Calculated properties

monoclinic Cu2HgSnSe3S (Cm), free carriers (electrons) | r2SCAN with spin–orbit coupling (remark: The undoped crystal's own electrons and holes change the coefficient by 10 μV/K or more up to 10¹⁸ per cm³ at 300 K, up to 10¹⁹ at 600 K and up to 10²⁰ at 900 K, and the second set's often at heavier doping and lower temperature too. Those values hang on the gap, and on giving electrons and holes the same relaxation time. r2SCAN can close a real gap. HSE06 gives these bands a gap of 0.40 eV) | S (300 K, doping 1e+18 cm⁻³): -68 uV/K | S (300 K, doping 1e+19 cm⁻³): -72 uV/K | S (300 K, doping 1e+20 cm⁻³): -54 uV/K
tetragonal NaAlSi (P4/nmm), mobile holes (h⁺) | r2SCAN with spin–orbit coupling (remark: The undoped crystal's own electrons and holes change the coefficient by 10 μV/K or more up to 10²¹ per cm³ at 300 K, up to 10²¹ at 600 K and up to 10²¹ at 900 K, and the second set's often at heavier doping and lower temperature too. Those values hang on the overlap, and on giving electrons and holes the same relaxation time. r2SCAN can close a real gap. HSE06 gives these bands no gap) | S (300 K, doping 1e+18 cm⁻³): 42 uV/K | S (300 K, doping 1e+19 cm⁻³): 42 uV/K | S (300 K, doping 1e+20 cm⁻³): 44 uV/K | S (300 K, doping 1e+21 cm⁻³): 28 uV/K